Simulation summary

TM run on SrPdZnGa (R3m) finished: N(E) within ~0.2 eV of EF = 0.494 states/eV per atom, ⟨vF⟩ = 5.109 10⁵ m/s
LDA+SOC run on Zr3S5Te (P3m1), +3% [11-20] uniaxial strain finished: N(E) within ~0.2 eV of EF = 0.203 states/eV per atom
HSE run on ordered Sn0.25Ge0.75 (R3m), +1% isotropic strain within the (0001) plane finished: N(E) within ~0.2 eV of EF = 0.028 states/eV per atom
GGA-PBEsol run on RuIr5 (Cmmm), +2% isotropic strain within the (001) plane finished: N(E) within ~0.2 eV of EF = 0.899 states/eV per atom, strain-induced change in total energy = 22.49 meV/atom, mean in-plane stress σ∥ (positive = tensile) = 12.46 GPa
OFR2 run on CaAgO2 (P4/mmm), keeping the SrAgO2 lattice finished: N(E) within ~0.2 eV of EF = 0.155 states/eV per atom, ⟨vF⟩ = 8.278 10⁵ m/s
rVV10 run on PtSeTe (C2/m), shear strain of +1.5% between the [010] and [001] directions finished: N(E) within ~0.2 eV of EF = 0.393 states/eV per atom, strain-induced change in total energy = 0.763 meV/atom, tangential stress = 0.674 GPa
LDA run on CoSi (Pnma), +1.2% biaxial strain in the (001) plane finished: N(E) within ~0.2 eV of EF = 0.646 states/eV per atom
GGA-PBEsol run on L12 Pt3In (Pm-3m) finished: N(E) within ~0.2 eV of EF = 0.755 states/eV per atom, ⟨vF⟩ = 3.940 10⁵ m/s, direction-averaged Drude plasma frequency = 4.954 eV, directionally averaged resistivity–mean free path product = 9.369 10⁻¹⁶ Ω m²
AM05 run on Ti2Ni3Al (P4/mmm), keeping the Ti2Ru3Al lattice finished: N(E) within ~0.2 eV of EF = 1.151 states/eV per atom
rMS-RPBEl run on Ti6N2O (P-31m) finished: N(E) within ~0.2 eV of EF = 0.761 states/eV per atom
r²SCAN run on La2Zn3Ge (Pmm2) finished: N(E) within ~0.2 eV of EF = 0.836 states/eV per atom, direction-averaged Drude plasma frequency = 3.072 eV, directionally averaged resistivity–mean free path product = 18.17 10⁻¹⁶ Ω m²
r²SCAN run on SrAl2 (P4/nmm) finished: N(E) within ~0.2 eV of EF = 0.201 states/eV per atom, direction-averaged Drude plasma frequency = 2.103 eV, ωp (basal plane) = 2.517 eV, directionally averaged resistivity–mean free path product = 57.78 10⁻¹⁶ Ω m², product of resistivity and electron mean free path in the ab plane = 43.97 10⁻¹⁶ Ω m²
r²SCAN run on IrAl (P3m1), keeping the NiAl lattice finished: N(E) within ~0.2 eV of EF = 0.461 states/eV per atom, direction-averaged Drude plasma frequency = 5.773 eV, ωp (basal plane) = 6.351 eV, unscreened plasma frequency along c = 4.396 eV, directionally averaged resistivity–mean free path product = 9.289 10⁻¹⁶ Ω m², product of resistivity and electron mean free path in the ab plane = 7.638 10⁻¹⁶ Ω m²
HISS run on CrB-type ScSi (Cmcm), -2% uniaxial strain along [010] finished: N(E) within ~0.2 eV of EF = 0.385 states/eV per atom, ⟨vF⟩ = 5.913 10⁵ m/s, strain-induced change in total energy = 5.944 meV/atom, uniaxial stress (tension positive) = -5.491 GPa
LDA run on HfTi3C2N2 (P4/mmm) finished: N(E) within ~0.2 eV of EF = 0.324 states/eV per atom
PBEsol+SOC run on Fe2In3 (P-3m1) finished: N(E) within ~0.2 eV of EF = 0.486 states/eV per atom, maximum site-projected spin moment = 2.309 μ_B, largest orbital moment magnitude on any atom = 0.104 μ_B